Computed values

Task: estimate the r2SCAN molecular dynamics result for one impact of a neutral 8 eV He atom on bare W(100) (incident along the normal, on a line that passes 1.08 Å from W at the top and 1.44 Å from W 1.5 Å below the top, slab at 0 K, depths below the host's highest atom, negative above it) (remark: one trajectory, not a mean).
Answer: increase in potential energy at t = 23.5 fs 3.67 eV, increase in potential energy at t = 34.1 fs 3.94 eV, increase in potential energy at t = 38.4 fs 1.24 eV, increase in potential energy at t = 42 fs 0.48 eV, increase in potential energy at t = 49 fs 0.21 eV and increase in potential energy at t = 91.3 fs 0.43 eV